According to r²SCAN+rVV10, LuMoO4 (P2/c, #13) (treated as non-magnetic) has a formation energy of -2.9 eV/atom.

According to r²SCAN, the CrSi2-type NbGe2(10-11) surface has a surface energy of 1.5 J/m2.

At the r²SCAN+rVV10 level, Hf4RhCu (P4/mmm, #123) shows a bulk modulus of 144 GPa.

According to r²SCAN, InGaAl2O6 (C2/c, #15) has a depth of the self-trapped hole's level of 2.23 eV and a hole self-trapping energy of 0.97 eV.

At the r²SCAN level, BaO (F-43m, #216) shows a density of 4.90 g/cm³, an energy above competing phases of 95 meV/atom and a cohesive energy of 5.10 eV/atom. Measurements on BaO (Fm-3m) find a cohesive energy of 241 kcal/mol (298 K). Measurements on BaO (halite, Fm-3m) find a density of 6.09 g/cm³ (calculated from molar volume).

At the r²SCAN level, AgMgVO4 (Pnma) shows a theoretical band gap of 2.6 eV.

According to DD-r²SCANH with spin-orbit coupling, LaSeS (P21/c, #14) has an excess of the least direct gap over the band gap by DD-r2SCANH of 1.25 eV.

According to r²SCAN, the (21-37) surface of Ta2Nb3Mo2 (R-3m) has a surface energy of 2.9 J/m2.